First-principles data

Q: What does r2SCAN+D3(BJ)-ATM give for a 2D slab of rhombohedral cadmium iodide (CdI2) [#166] (N = 2 layers)?
A: The energy of cleavage is 0.17 J m⁻².